Calculated properties

compound; symmetry; method; max. atomic spin moment ms [Bohr magnetons]
LiFeHfO4; I-4m2; PBE; 3.763
EuTiO3; I4/mcm; PBEsol; 6.453